low-density a-InGaZnO4 (ρ = 5.24 g/cm³), O atom (bonded to 1 In and 2 Ga at 1.81 to 2.64 Å), defect-free, melt-quenched sample 4 by HSE06 on r²SCAN geometries (remark: such values missed their lab check; a learned potential made the glass) -> ¹⁷O C_Q 4.51 MHz
amorphous Ga2O3 (a-Ga2O3), O atom (bonded to 3 Ga; 2.55 Å from the defect) at interstitial H (charge +1; as a hydroxyl; nearest metals Ga at 2.4 Å, Ga at 2.6 Å, Ga at 2.6 Å, Ga at 3.1 Å and Ga at 3.4 Å) by HSE06 on r²SCAN geometries (remark: such values missed their lab check; a learned potential made the glass; includes a lasting rearrangement of the glass) -> ¹⁷O C_Q 5.34 MHz